r2SCAN shifted to the HSE06 gap run on tetragonal PdZnF4 (I-4, tetragonal) finished: refractive index at 589 nm (across c) = 1.75, refractive index at 589 nm (along c) = 1.63